We ran RPBE on W diffusion along the symmetric tilt grain boundary of hcp Ru with boundary plane (11-23) and tilt axis [1-100] (remark: the same calculation in r2SCAN missed its lab check) and found that its diffusion barrier of the W_RuV_Ru pair along [1-100] is 1.23 eV, its diffusion barrier of the W_RuV_Ru pair along [11-2-2] is 1.23 eV and its Em of the W interstitial/interstitialcy along [1-100] is 0.93 eV.